Calculated properties

- CH3CH(CH3)OH* → CH3CH(CH3)O* + H* on Cp-precovered Mo(110) (2.3 Cp/nm²), cell cross-section 1.75 nm^2: rev-vdW-DF2 (remark: this method missed its lab check on clean surfaces' barriers; the clean surface's cell may differ in width) difference in gas-referenced transition-state energy between the covered and clean surfaces (covered − clean) 0.17 eV
- fourth transition structure for aqueous-phase cleavage of Sn-O in Sn(OH)3-OSn(OH)3 by H3PO4, as a cluster model of SnO2, no further explicit waters, etchant at 1 mol/L, a path on which the metal first binds the new group; at this point: Sn-O breaks: ωB97M-V/SMD//B3LYP-D4 WBI(Sn–O_leaving) 0.04, central Sn atomic charge (IAO) 2.04 e, IAO charge on the leaving O -0.88 e
- N-decorated O vacancy near the interface of amorphous Al2O3 on amorphous InGa3Zn2O8, 0.4 Å into the a-Al2O3 from interface 2: DFT-HSE06 (remark: one site in one model; includes a wider rearrangement of the stack; a lower structure may be missing; the defect moves or rebonds away from this site; an unsure charge correction; not checked against measurements) DFT reaction energy of passivation against N2 molecules, EF at mid-gap in amorphous InGa3Zn2O8 (negative values exothermic) 0.40 eV, ΔE_pass for NH3 → passivated defect + 3/2 H2, EF at midgap of a-InGa3Zn2O8 (negative = exothermic) 1.52 eV
- (CH3)2NNH2 on NH/Ir(111) at a precoverage of 7.8 NH/nm², cell cross-section 1.03 nm^2: r²SCAN+rVV10//rev-vdW-DF2 (remark: the same calculation in rev-vdW-DF2 missed its lab check on clean surfaces; the layer has a lower arrangement that the search missed) chemisorption or physisorption energy (negative if bound) -0.86 eV
- H-passivated Si(100)-2×1 (one H on every dimer atom) after H-to-I exchange at an areal density of 0.8 nm⁻², recoil ejection of SiI from the surface, single trajectory, recoil energy 33.0 eV, whole SiI group kicked along the outward surface normal, 3 Si–Si bonds to the surface, group's Si atom 2.29 Å below the topmost atom, 1.18 nm² cell, 0 K: r²SCAN molecular dynamics Δz of SiI at 8.33 fs 0.530 Å, Δz of SiI at 16.8 fs 1.06 Å, Δz of SiI at 25.36 fs 1.57 Å, Δz of SiI at 34.02 fs 2.07 Å, Δz of SiI at 42.8 fs 2.57 Å, Δz of SiI at 51.72 fs 3.07 Å
- rearranged form of bare C54-TiSi2(001), after adsorbing 30.6 F per nm², 1.57 nm^2 surface supercell: r²SCAN+rVV10 (remark: a rebuilt layer, which a real surface needn't reach) mean atoms-in-molecules (AIM) charge by Bader partitioning for added F with Si coordination number 1 -0.85 e, average F–Si bond length of added F bonded to 1 Si 1.579 Å
- Si(OSiH3)(OH)2-OH + HF2⁻ + NH4⁺ reaction (aqueous, Si-O cleavage, SiO2 cluster model), extra explicit H2O: 3, etchant: 1 mol/L, preassociated, mechanism: associative: ωB97M-V/SMD//B3LYP-D4 (remark: this method missed its lab check; the change with temperature is unreliable) Gibbs free energy barrier at 80 °C (largest rise from the reactants or any preceding minimum) 57.8 kJ mol⁻¹, base-10 logarithm of the per-bond Eyring rate in s⁻¹ at 80 °C and a pre-associated etchant concentration of 1 mol L⁻¹ 4.3
- attack of aqueous F⁻ that breaks the Si–Si bond of the SiGe cluster model SiF3-Si(SiH3)2GeH3, plus 3 explicit H2O, etchant conc. 1 M, proceeding associatively on a path other than the lowest found: PBE0-D3(BJ)/SMD//B3LYP-D4 (remark: this method missed its lab check; rough, as a constrained structure stands in for a saddle) Gibbs free energy barrier at 25 °C (largest rise from the reactants or any preceding minimum) 47.9 kJ mol⁻¹
- ordered Hf0.5Zr0.5O2 (P21), Be_Zr defect, chemically ordered alloy: DD-RSH-CAM transition level ε(3+/2+) measured from the VBM 1.72 eV, transition level ε(3+/2+) measured down from the CBM 5.00 eV, transition level ε(2+/2−) measured from the VBM 1.99 eV, transition level ε(2+/2−) measured down from the CBM 4.73 eV
- a single Pb adatom on Rh(110): transition-state theory on PBEsol (remark: the same calculation in r2SCAN+rVV10 missed its lab check on barriers) rate constant k_hop(25 °C) per path, easiest direction 620000 s⁻¹, rate constant k_hop(100 °C) per path, easiest direction 1.1e+07 s⁻¹, rate constant k_hop(250 °C) per path, easiest direction 3e+08 s⁻¹, rate constant k_hop(400 °C) per path, easiest direction 1.9e+09 s⁻¹
- gas-phase reaction CoMe(CO)4 → CoMe(CO)3 + CO: a collision-limit estimate on r²SCAN-D4//PBE0-D3(BJ) (remark: not checked against measurements; a ground state's spin is unsure) log10 of the upper limit to the high-pressure-limit rate constant (s⁻¹) at 200 °C 1.5
- hydroxyl-covered (0001) facet of hexagonal-phase La2O3 (10.0 OH/nm²), band of the rock of CH3 bonded to Si (mixed with the antisymmetric Si-C stretch of CH3 bonded to Si; the lower in wavenumber of 2 such; 2 modes per cell) at the reacting site after the step O-H* + SiMe3(NMe2) → O-SiMe3* + HNMe2, supercell cross-section 1.2 nm²: r²SCAN+rVV10 (remark: not checked against measurements; one of several forms of this termination; the product may have lower forms) infrared intensity per cell for polarization perpendicular to the surface 0.9 km/mol
- gaseous Y(iPr-fmd), name: (N,N'-diisopropylformamidinato)yttrium: binary-encounter-Bethe (BEB) theory on G0W0 levels//ωB97X-D3(BJ) (remark: not checked against measurements) rate coefficient for ionization by electron impact (Maxwell–Boltzmann distribution, k_BT_e = 2 eV) 7.4e-15 m³/s, rate coefficient for ionization by electron impact (Maxwell–Boltzmann distribution, k_BT_e = 3 eV) 2.5e-14 m³/s, rate coefficient for ionization by electron impact (Maxwell–Boltzmann distribution, k_BT_e = 5 eV) 8.4e-14 m³/s, rate coefficient for ionization by electron impact (Maxwell–Boltzmann distribution, k_BT_e = 10 eV) 2.9e-13 m³/s
- Sb on Si's site with added H near the interface of nitrided SiO2 on the polar faces of 4H-SiC, nitrided SiO2/4H-SiC interface 1 (Si face, (0001)), 3.1 Å into the 4H-SiC: DFT-HSE06 (remark: one site in one model; its depth differs with its charge; not checked against measurements) passivation reaction energy Er w.r.t. H2 molecules, with the Fermi energy at the centre of the 4H-SiC band gap (negative values exothermic) 0.02 eV
- hydroxylated anatase TiO2(001), with 4.7 terminal OH per nm², C atom (bonded to H and 2 N; C-N 1.33 Å) of intact adsorbed 1,2,4-triazole, coverage 0.78 per nm²: r²SCAN ΔSCF on r²SCAN+rVV10 geometries (remark: the real surface's full reconstruction is left out) C 1s BE (vs. E_vac of the adsorbate-free surface, one-point calibration to experiment) 292.38 eV
- tetragonal PTO (P4mm), K_i defect: DD-RSH-CAM nearest-neighbour K–O distance, charge state +1 2.41 Å, nearest-neighbour K–O distance, charge state 0 2.42 Å
- H adatom on Ru(10-15) at an initial EtCp coverage of 1.8 nm⁻², cell cross-section 1.69 nm^2: RPBE//rev-vdW-DF2 (remark: the same calculation in rev-vdW-DF2 missed its lab check on clean surfaces; the clean surface's cell may differ in width) ΔE_ads relative to the clean surface (positive = weaker adsorption) 0.02 eV
- amorphous In-Ga mixed oxide with a molar In-to-Ga ratio of 1:5, H atom (neighbours Ga at 1.67 Å (which has 4 O), Ga at 1.90 Å (4 O); nearest O at 2.28 and 2.36 Å) at an O vacancy holding two H (charge 0; as two H on metals; the missing O was bonded to 3 Ga; nearest metals Ga at 2.0 Å, Ga at 2.1 Å, Ga at 2.5 Å, Ga at 3.4 Å and In at 3.5 Å): HSE06 on r²SCAN geometries (remark: such values missed their lab check, which had only other elements; a learned potential made the glass) ²H quadrupolar coupling constant (C_Q) 0.049 MHz, EFG tensor asymmetry 0.60
- 3C-SiC (F-43m), Al on C's site, charge +3, 2 unpaired electrons, Al relaxed off the site, like an interstitial beside a vacancy: HSE06 (partly with r²SCAN force constants) + T-matrix (remark: not checked against measurements; the defect's scattering is probably a little low; a charged defect's resonance can depend on the cell's size; leaves out scattering by the defect's spin or reorientation; from a small supercell, whose images affect the defect strongly) lowest frequency of resonant phonon scattering, identified from phase shifts, sharp or broad 4.9 THz
- free-standing (100) slab of antipolar orthorhombic (Pbca) ZrO2 with 6 cation layers, planes indexed using lattice constants 10.1, 5.3, 5.1 Å, after adsorption of 2 H2O on each face of the 27 Å² cell: r²SCAN+rVV10 (remark: not checked against measurements; the bare film is only metastable; sensitive to the arrangement of H) ionisation energy minus that of the adsorbate-free film (taken from the bulk valence band edge, mean of both sides) -0.45 eV
- non-crystalline In–Ga–Zn oxide with [In]:[Ga]:[Zn] = 2:1:2, O atom (of a hydroxyl; neighbours Zn at 2.07 Å (which has 4 O), In at 2.13 Å (6 O), In at 2.19 Å (5 O); H at 0.998 Å; 1.0 Å from the defect) at interstitial H (charge +1; as a hydroxyl; nearest metals Zn at 2.4 Å, Zn at 2.4 Å, In at 2.5 Å, In at 2.6 Å and Ga at 2.7 Å): LAK on r²SCAN geometries (remark: such values missed their lab check; a learned potential made the glass) ¹⁷O quadrupole coupling constant (C_Q) -4.16 MHz, EFG tensor asymmetry 0.62
- trigonal yttrium oxyfluoride, Ca_Y defect: DFT-r2SCAN nearest-neighbour Ca–F distance, charge state +2 2.22 Å, off-center displacement of Ca (charge state +2) 0.44 Å, nearest-neighbour Ca–F distance, charge state 0 2.30 Å, off-center displacement of Ca (charge state 0) 0.21 Å
- amorphous Ga-Zn oxide (Ga:Zn = 1:2), Zn atom (bonded to 4 O; 3.28 Å from the defect) at an O vacancy holding one H (charge +1; as H on metal; the missing O was bonded to 1 Ga and 2 Zn; nearest metals Ga at 1.7 Å, Zn at 1.9 Å, Zn at 3.3 Å, Zn at 3.3 Å and Ga at 3.3 Å): DFT-r2SCAN (remark: not checked against measurements; a learned potential made the glass; without the cell's charged background, about 0.2 eV higher per unit of positive charge; with the core hole its sign may differ) initial-state Zn 1s core-level shift (CLS) from the mean Zn binding energy in the defect-free film 0.23 eV, initial-state contribution to the Zn 1s binding energy shift, referenced to the same atom with no defect present 0.52 eV
- In(CH3)3/InAs(110) (clean surface), coverage 0.64 per nm², reacted: split into InC2H6 (on As) and CH3 (on In), 1 In-C bond opened: rev-vdW-DF2//r²SCAN+rVV10 (remark: the same calculation in r2SCAN+rVV10 missed its lab check; other products may be lower) ΔE_ads, reactive, from the gas phase (exothermic < 0) -1.21 eV
- interfacial Zn in coherently matched Ir(111)/Ru(0001), one solute per 0.77 nm² of interface, lattice-matched at 1:1 surface cells with a 0° twist, mismatch strain of 0.5% and 0.5% taken up by Ru: DFT-PBEsol (remark: the same calculation in r2SCAN missed its lab check; an idealized interface, with no sites tried inside the Ru; the conductor would break within itself first) free-surface minus interface segregation energy per solute atom (Rice-Wang, negative = embrittling), with the solute on the Ru fracture surface -0.35 eV
- polar Pca2₁ phase of ZrO2 with 6.25 cat.% Y and 6.25 cat.% V, stress-free, one SQS (Zr28Y2V2O64), homogeneous switching, polar layers become spacers and spacers become polar: r²SCAN+rVV10 (remark: this method missed its lab check; the path passes a structure below both polar states; real films switch at far lower fields) Ec,int from the path's maximum slope, forward direction 7.6 MV/cm, intrinsic coercive field from the maximum slope of the switching path, backward 4.8 MV/cm
- reaction NiCp(NO)* → Ni(cyclo[CCHCHCHCH])(NO)* + H* on Ni-terminated δ-Ni2Si(100) (axes b < a < c) precovered with 2.9 N(CH3)2 per nm², cell cross-section 1.05 nm^2: harmonic transition-state theory on optB88-vdW//rev-vdW-DF2 (remark: the same calculation in rev-vdW-DF2 missed its lab check on clean surfaces' barriers; the surface itself rearranges; may be too fast, as any rise to the separated fragments isn't counted) log10 γ (reaction probability per gas-phase collision with the surface, no blocking by the layer, 300 °C) 0.0
- bilayer of a-ZrO2 on top of a-Al2O3, O atom (bonded to 3 Al at 1.80 to 1.85 Å; 4.0 Å from the defect's centre; 2.8 Å into the amorphous Al2O3 from the interface) at an O vacancy (charge +2; 0.5 Å into the amorphous Al2O3 from the interface) in a stack: DFT-HSE06 (remark: one small model of the interface; includes a wider rearrangement of the stack) net charge on O from ground-state IAO population analysis -0.89 e
- GeCl4 + PH3 → GeCl3PH2 + HCl (gas-phase protonolysis): r²SCAN-D4//ωB97X-D3(BJ) (remark: the same calculation in ωB97M-V missed its lab check on activation energies) activation enthalpy at 298 K relative to the separated reactants on the singlet surface 125.5 kJ mol⁻¹
- the aqueous oxidation of the Si-Si bond of SiH2(OH)-SiH2BH3⁻ (a cluster model of boron-doped silicon) by peracetic acid, 3 further explicit waters, etchant at 1 mol/L, an alternative to the lowest path found, multistep oxidation: ωB97M-V/C-PCM//B3LYP-D4 (remark: this method missed its lab check) Gibbs free energy barrier at 25 °C (largest rise from the reactants or any preceding minimum) 106.3 kJ mol⁻¹
- clean RuO2(110) surface, ordered monolayer of the phosphonic acid C4H11O3P (R-PO(OH)2 → RPO3H* + H*, R = butyl, H* on a surface anion), 2.55 molecules per square nanometre, with 1 in the computational cell: r²SCAN+rVV10 on rev-vdW-DF2 geometries (remark: this kind of calculation missed its lab check; r2SCAN+rVV10's magnetism here may be an artefact; such changes were mostly too negative; without spin, though the layer may be magnetic) ΔWF upon coating -0.65 eV
- non-crystalline In–Ga–Zn oxide with [In]:[Ga]:[Zn] = 3:1:1, O atom (bonded to 2 In, 1 Ga and 1 Zn at 1.85 to 2.21 Å), quenched sample no. 7, free of defects: LAK on r²SCAN geometries (remark: such values missed their lab check; a learned potential made the glass; the sign means little, as η is near 1) ¹⁷O quadrupole coupling constant (C_Q) 1.87 MHz